Simulation summary

Calculations on Fe3Pd2 [I4/mmm, tetragonal] with G₀W₀@PBEsol yield an electron lifetime at 2 eV (G0W0 on PBEsol) of 1.9 fs, a PBEsol+G₀W₀ inelastic mean free path (IMFP) of 2 eV electrons of 1.0 nm, a PBEsol+G₀W₀ inelastic mean free path (IMFP) of 5 eV electrons of 1.2 nm, a hole lifetime at 2 eV (G0W0 on PBEsol) of 3.6 fs, a hot-hole inelastic scattering length at 2 eV by G0W0 starting from PBEsol of 0.9 nm and a λ_maj/λ_min for 2 eV electrons (G0W0/PBEsol) of 32.0.
With G₀W₀@PBEsol, we obtain for Fe4CoNi [P4/mmm, tetragonal] an electron lifetime at 2 eV (G0W0 on PBEsol) of 2.5 fs, a PBEsol+G₀W₀ inelastic mean free path (IMFP) of 2 eV electrons of 0.8 nm, a PBEsol+G₀W₀ inelastic mean free path (IMFP) of 5 eV electrons of 1.1 nm, a hole lifetime at 2 eV (G0W0 on PBEsol) of 3.3 fs, a hot-hole inelastic scattering length at 2 eV by G0W0 starting from PBEsol of 0.5 nm and a λ_maj/λ_min for 2 eV electrons (G0W0/PBEsol) of 26.6.
With G₀W₀@PBEsol, we obtain for L12-ordered Fe3Pt an electron lifetime at 2 eV (G0W0 on PBEsol) of 2.0 fs, a PBEsol+G₀W₀ inelastic mean free path (IMFP) of 2 eV electrons of 0.7 nm, a PBEsol+G₀W₀ inelastic mean free path (IMFP) of 5 eV electrons of 1.1 nm, a hole lifetime at 2 eV (G0W0 on PBEsol) of 2.2 fs, a hot-hole inelastic scattering length at 2 eV by G0W0 starting from PBEsol of 0.6 nm and a λ_maj/λ_min for 2 eV electrons (G0W0/PBEsol) of 25.5.
With G₀W₀@PBEsol, we obtain for α-WB (start: PBEsol) an electron lifetime at 2 eV (G0W0 on PBEsol) of 8.1 fs, a PBEsol+G₀W₀ inelastic mean free path (IMFP) of 2 eV electrons of 3.4 nm, a hole lifetime at 2 eV (G0W0 on PBEsol) of 11.9 fs, a hot-hole inelastic scattering length at 2 eV by G0W0 starting from PBEsol of 6.4 nm and a PBEsol+G₀W₀ inelastic mean free path (IMFP) of 5 eV electrons of 1.3 nm.
Calculations on D03 Fe3Co [Fm-3m] with G₀W₀@PBEsol yield an electron lifetime at 2 eV (G0W0 on PBEsol) of 4.2 fs, a PBEsol+G₀W₀ inelastic mean free path (IMFP) of 2 eV electrons of 1.1 nm, a PBEsol+G₀W₀ inelastic mean free path (IMFP) of 5 eV electrons of 1.1 nm, a hole lifetime at 2 eV (G0W0 on PBEsol) of 4.3 fs, a hot-hole inelastic scattering length at 2 eV by G0W0 starting from PBEsol of 0.9 nm and a λ_maj/λ_min for 2 eV electrons (G0W0/PBEsol) of 23.5.
Calculations on MnFeCo2 [Fm-3m, cubic] with G₀W₀@PBEsol yield an electron lifetime at 2 eV (G0W0 on PBEsol) of 4.2 fs, a PBEsol+G₀W₀ inelastic mean free path (IMFP) of 2 eV electrons of 1.3 nm, a PBEsol+G₀W₀ inelastic mean free path (IMFP) of 5 eV electrons of 1.1 nm, a hole lifetime at 2 eV (G0W0 on PBEsol) of 4.4 fs, a hot-hole inelastic scattering length at 2 eV by G0W0 starting from PBEsol of 0.9 nm and a λ_maj/λ_min for 2 eV electrons (G0W0/PBEsol) of 20.4.
Calculations on SnBi2Sb2 [P-3m1, trigonal] (start: PBEsol) with G₀W₀@PBEsol yield an electron lifetime at 2 eV (G0W0 on PBEsol) of 11.2 fs, a PBEsol+G₀W₀ inelastic mean free path (IMFP) of 2 eV electrons of 9.7 nm, a hole lifetime at 2 eV (G0W0 on PBEsol) of 15.9 fs, a hot-hole inelastic scattering length at 2 eV by G0W0 starting from PBEsol of 10.8 nm and a PBEsol+G₀W₀ inelastic mean free path (IMFP) of 5 eV electrons of 1.5 nm.